Compound  Symmetry  Theory  Density of states within about 0.4 eV of the Fermi level [states/eV per atom]  Largest spin moment on one atom [μB]
TaVIr2O8  Immm  N12  0.492  0.000